Calculated properties

| compound | symmetry | case | functional | remark | result |
|---|---|---|---|---|---|
| bilayer of α-In2Se3-type Ga2Te3, upper layer fourfold side up and lower layer fourfold side down, sliding from AbBcA BaCcB to AbBcA CbAaC stacking | - | sites lettered from the bottom, anions in capitals | DFT-LDA | not checked against measurements; a layer's own planes slip at some shifts, so it may keep its form only by symmetry | lattice constant set equal to that of the freestanding monolayer 4.038 Å |
| wurtzite GaN with 12.5% Mg and 12.5% Sn on the cation sublattice | - | stress-free, one quasi-random Ga36Mg6Sn6N48 cell, single domain | DFT-LDA | not checked against measurements | e33 1.09 C/m²; e31 -0.53 C/m²; e15 -0.36 C/m²; piezoelectric stress constant e31,f of a clamped thin film -0.86 C/m² |
| Cu adatom on pseudomorphic 2 ML Ti/Ta(110) | - | - | transition-state theory on r2SCAN+rVV10 with PBEsol's prefactor | not checked against measurements; the added element's arrangement is assumed | Γ_hop per path in the easiest direction at 25 °C 1.2e+10 s⁻¹; Γ_hop per path in the easiest direction at 100 °C 3.2e+10 s⁻¹ |
| Si2Cl6 on the Co/Si-terminated (100) surface of CoSi at an initial PF3 coverage of 3.4 nm⁻² | - | 1.17 nm² cell | rev-vdW-DF2 | - | minimum Si(ads)-Si(surf) bond distance 2.44 Å; smallest bond length between Cl of the adsorbate and Co of the surface 2.25 Å; d_max(Cl-Si) within the adsorbate 2.40 Å; d(Si–Si) in the adsorbate 2.40 Å |
| amorphous InGaZnO4 quenched at 270 K/ps | - | O atom (bonded to 3 In and 1 Zn; 3.42 Å from the defect) at an O vacancy (charge +2; the missing O was bonded to 1 In and 2 Ga; nearest metals Ga at 2.0 Å, In at 2.1 Å, In at 2.8 Å, Ga at 3.0 Å and Ga at 3.1 Å) | r2SCAN meta-GGA | not checked against measurements; a learned potential made the glass; without the cell's charged background, about 0.2 eV higher per unit of positive charge; with the core hole its sign may differ | O 1s BE shift (initial state only) vs. mean O BE of the defect-free film 0.43 eV; initial-state O 1s core-level binding energy shift relative to the same atom in the defect-free structure -0.04 eV |
| carbon | Fd-3m, #227 | B_C–H_i center, net spin 0 μB at charge 0 and 1 μB at charge -1 | HSE06 hybrid DFT | the pair isn't bound at some charges; from an extrapolated curve; such values missed their lab check | E_rel (q = -1, from the q = 0 geometry) 3.11 eV |
| amorphous Ga2O3 | - | O atom (bonded to 3 Ga at 1.83 to 1.92 Å), defect-free, quenched sample 8 | r2SCAN with semicore states | such values missed their lab check; a learned potential made the glass | ¹⁷O QCC (C_Q) 4.70 MHz |
| alpha-aluminium oxide | R-3c, #167 | C_O–Hf_Al center, charge 0, spin 1/2, about C1 symmetry, nucleus: O with 3 Al at 1.84 to 1.99 Å and 1 Hf at 2.06 Å, 4.05 Å from the atom with the most spin | DD-PBE0 on HSE06 geometries | - | ¹⁷O hyperfine coupling (Axx + Ayy + Azz)/3 -15.8 MHz; anisotropic ¹⁷O hyperfine coupling constant b (A∥ = a + 2b) -4.12 MHz; ¹⁷O NQCC 2.26 MHz; spin-up minus spin-down electron count in the atom's Voronoi cell 0.022 electrons |
| cyclo[C(O)CCH2CHCHCHCHCH]* on Rh(100) | - | - | optB88-vdW//rev-vdW-DF2 | the same calculation in rev-vdW-DF2 missed its lab check | E_form (ref. H2O(g), CH4(g), H2(g)) 7.43 eV |
| reaction ScCp2Cl* → ScCp2* + Cl* on Al/Sc-terminated Al3Sc(111) precovered with 6.9 Cl per nm² | - | 2.03 nm² cell | harmonic transition-state theory on RPBE//rev-vdW-DF2 | the barrier may be too high, as the path starts above the reactants' lowest state; any barrier to entering the layer is left out; may be too fast, as any rise to the separated fragments isn't counted | log10 of the reactive sticking coefficient at 300 °C, neglecting site blocking by the layer -24.4 |
| wurtzite GaN with 4.17% Ca and 4.17% Ge on the cation sublattice | - | stress-free, one quasi-random Ga44Ca2Ge2N48 cell, single domain | DFT (PBEsol) | the same calculation in r2SCAN+rVV10 missed its lab check | piezoelectric tensor component d33 3.1 pm/V; piezoelectric tensor component d31 -1.6 pm/V; piezoelectric tensor component d15 -3.6 pm/V; d33,f (clamped film, along c) 2.22 pm/V |
| pristine (110) facet of rutile-type SnO2 | - | O atom (in C5H7O2; bonded to C, and to Sn of the surface; one of 2 alike) of reacted acetylacetone (enol) (split into C5H7O2 (on Sn) and H (on O)), coverage 0.78 per nm² | HSE06 ΔSCF on r2SCAN+rVV10 geometries | its lab check passed, but had no case like this; other products may be lower | EB(O 1s) (adsorbate-free surface E_vac = 0, calibrated to one experimental line) 537.76 eV; O 1s relative binding energy (substrate line set to zero) 0.76 eV |
| ordered Hf0.5Zr0.5O2 | Pc, #7 | point defect Au_Hf, net spin 1 μB at charge -2 and 0 μB at charge -3 | HISS + one-dimensional multiphonon theory with HSE06 coupling | it has rearranged away from the named sites; one vibration describes it poorly; depends on where the coupling is taken; such values missed their lab check badly, and real capture can be far faster | direct NMP electron capture cross section, 300 K, charge state -2 1.4e-21 cm² |
| Sn_5 on Si(111):CH3, one CH3 per outermost Si atom | - | unreacted with the surface | r2SCAN+rVV10 | this method missed its lab check; may include a change of the surface itself; the flat form isn't level | energy of the heaped or upright form relative to the flat-lying form -0.87 eV |
| zirconium orthosilicate | I41/amd, #141 | point defect Vac_Si, charge 0, spin 1, about C1 symmetry | DD-PBE0 on HSE06 geometries | such values missed their lab check; a lower, rearranged state exists; the state is in doubt; not corrected for spin contamination | spin-spin contribution to the zero-field splitting D 56008 MHz; unsigned ZFS E value (electron spin dipolar term only) 281 MHz |
| the reaction IrCl3* + H* → IrCl2* + HCl* on Si-terminated IrSi(011) (axes b < a < c) precovered with 12.7 H per nm² | - | 1.57 nm² cell | harmonic transition-state theory on rev-vdW-DF2 | this method missed its lab check on clean surfaces' barriers; it may split as it lands; the layer rearranges into a higher form than its reference, and a lower one may exist; a lower path may have been missed; may be too fast, as any rise to the separated fragments isn't counted | log10(kf/s⁻¹) at 200 °C, per site at unit coverages 3.4; log10(kf/s⁻¹) at 300 °C, per site at unit coverages 5.3; log10(kf/s⁻¹) at 400 °C, per site at unit coverages 6.6 |